Task: estimate the r2SCAN+rVV10 result for the etch step (*Si)3Si• + CH3F(g) → (*Si)3SiF + CH3(g) (the dangling bond taking F from CH3F) on (111) surface of silicon with one F atop every top-layer Si atom (1.15 nm² cell) (remark: this method missed its lab check on barriers; its electronic state is in doubt; semilocal DFT tends to lower or remove radicals' barriers).
Answer: forward activation barrier starting from the adsorbed reactant 0.53 eV, ΔE_TS (relative to the separated reactants) 0.24 eV, backward barrier from the adsorbed product state 1.31 eV and largest cumulative energy rise from any state to a later one on the reaction and desorption pathway 0.53 eV

Task: estimate the harmonic transition-state theory on r2SCAN+rVV10//rev-vdW-DF2 result for the reaction Ru(dmbd)(CO)* → Ru(dmbd)* + CO* on Ru(10-11) (dmbd: 2,3-dimethylbutadiene) (remark: the same calculation in rev-vdW-DF2 missed its lab check on barriers).
Answer: log10(k_f/s⁻¹) at 200 °C 8.3, log10(k_f/s⁻¹) at 300 °C 9.2, log10(k_f/s⁻¹) at 400 °C 9.9 and log10(k_rev/s⁻¹) at 300 °C, per site at unit coverages 10.0

Q: What does LAK on r2SCAN geometries give for an O atom (bonded to 1 In and 3 Zn; 2.42 Å from the defect) at an O vacancy (charge +2; the missing O was bonded to 2 Ga and 1 Zn; nearest metals Ga at 1.6 Å, Zn at 1.9 Å, Zn at 2.5 Å, Ga at 2.8 Å and Zn at 3.1 Å) in InGaZnO4 in the amorphous phase (remark: such values missed their lab check; a learned potential made the glass; includes a lasting rearrangement of the glass)?
A: The nuclear quadrupole coupling constant C_Q of ¹⁷O is -2.10 MHz.

Q: What does scalar-relativistic CCSD(T) give for an isolated pair of neutral S and Mn atoms (lowest electronic state found, head-on collision, by centre-of-mass energy) (remark: not checked against measurements)?
A: The minimum approach distance at an energy of 1 eV is 1.621 angstrom, the minimum approach distance at an energy of 3 eV is 1.545 angstrom, the minimum approach distance at an energy of 10 eV is 1.381 angstrom, the minimum approach distance at an energy of 30 eV is 1.161 angstrom, the minimum approach distance at an energy of 100 eV is 0.899 angstrom and the minimum approach distance at an energy of 300 eV is 0.691 angstrom.

Task: estimate the r2SCAN+rVV10 result for the etch step *WO2 + *F → WO2F(g) (the W is an adatom, and takes F from the terrace) on W(110) with a terrace F coverage of 0.9 nm⁻² (1.13 nm² cell).
Answer: ΔE_ZPE for the activation barrier -0.01 eV

Q: What does r2SCAN+rVV10 give for the ligand transfer F* + Si(CH3)4 → CH3* + SiF(CH3)3, which hands CH3 to a top La atom (originally bonded to 9 F) on LaF3(0001) surface (1.33 nm² cell) (remark: other bonds change too)?
A: The ΔE_ZPE for the reaction, from isolated reactants to isolated products is -0.04 eV.

Task: estimate the rev-vdW-DF2//r2SCAN+rVV10 result for Sn(OtBu)4 adsorbed on hydroxylated α-Al2O3(0001), with 15.3 bridging OH per nm² (coverage 0.73 per nm², intact) (remark: not checked against measurements).
Answer: adsorption energy, defined as E(adsorbate/surface) − E(surface) − E(free adsorbate) -0.81 eV

Task: estimate the DFT (r2SCAN) result for C impurity at the coincidence-matched Cu(111)/Ta(110) (bcc) heterointerface (most stable site, one solute atom per 0.78 nm², matched at 14:10 surface cells, rotated by 10.2°, Ta strained by 3.1% and -2.7%) (remark: an idealized interface, with no sites tried inside the Ta).
Answer: shortest C-Ta distance from the solute 2.06 angstrom, shortest C-Cu distance from the solute 2.29 angstrom, Bader partial charge of the C impurity atom -1.86 e and C solute Voronoi volume 10.4 Å3